With LDA (VWN), we obtain for Ca4Po3Te in Pm-3m ((001) in-plane biaxial strain of +1.2%) a computed lowest direct band-gap energy E_dir of 1.376 eV.

With M05, we obtain for Ba2HfPtO6 in Fm-3m a computed bandgap energy of 4.82 eV.

Calculations on La3FeSn in P4mm with RPA@r2SCAN yield a ΔEf of -0.15 eV atom⁻¹.

Calculations on Zr3AuZn2 in P4/mmm with LDA yield a ΔEf of -0.35 eV atom⁻¹.

Calculations on Zr2CrIr in Cmmm with PBEsol+DMFT yield a maximum long-time d-shell magnetic moment in the paramagnetic phase of 1.233 μ_B, a largest unscreened (instantaneous) d-shell local moment of 2.343 μ_B and an effective mass enhancement of 1.883.

Calculations on Nb4TiMo3 in P4/mmm with PBEsol yield an electron-phonon resistivity at 300 K of 23.8 micro-ohm cm.

With PBEsol, we obtain for Rb2NaTlI4 in P2/m a bulk modulus B of 14 GPa.

With PET-OMat-S+D3(BJ) (machine-learned potential), we obtain for Na4H4TeSSe2 in Cm (remark: without LO-TO splitting) an ω_max(Γ) of 2532 1/cm.

Calculations on AgPbBr3 in Pm with HSE06 yield a mean atomic volume of 38.0 A^3/atom.

Calculations on LiO8 in Cm (at 6 GPa) with PET-OMAD-S (machine-learned potential) (remark: without LO-TO splitting) yield an ω_max(Γ) of 1523 1/cm.

With HSE06, we obtain for Hg2ZnSSe2 in P3m1 a computed lowest direct band-gap energy E_dir of 0.309 eV.

With PBEsol, we obtain for ordered HgS0.5Se0.5 in I4_1/amd (at a pressure of 2 GPa) a mean density of states in a window of roughly ±0.2 eV centred on EF of 0.463 states/eV per atom.

With BEEF-vdW, we obtain for Ca2ZnO3 in C2/m a mean atomic volume of 13.0 A^3/atom.

With r2SCAN, we obtain for LaGa2Al2 in I4/mmm an a of 4.256 Å, a c of 11.20 Å, a ρ of 5.441 g/cm^3 and a mean nearest-neighbour (NN) spacing of 2.721 Å. Experiment gives LaGa2Al2 (I4/mmm) a = 4.276, c = 11.16 Å (BaAl4 type, approximate composition, end of homogeneity range).

Calculations on berndtite (tin disulfide) in P-3m1 (under uniaxial strain of -0.8% in the [11-20] direction) with r2SCAN+D3(BJ) yield a computed lowest direct band-gap energy E_dir of 2.246 eV. Experiment gives unstrained SnS2 (CdI2 type (C6), P-3m1) a smallest direct gap of 2.88 eV (direct transition, optical absorption).

With PBEsol, we obtain for Al3GaSi2O10 in Pnn2 a polycrystalline transverse sound velocity of 4.923 km s⁻¹ and a Debye temperature from elastic wave velocities of 732.2 K.